Calculated properties

Within r2SCAN-L, ordered Mg0.5Hg0.5Se [R3m, #160] is found to have a theoretical band gap of 0.5 eV.

Within hybrid DFT (HSE06), ordered Rb0.4Na0.6Br [C2/m, #12] (+1% uniaxial strain along [001], other dimensions held) is found to have a theoretical band gap of 5.2 eV.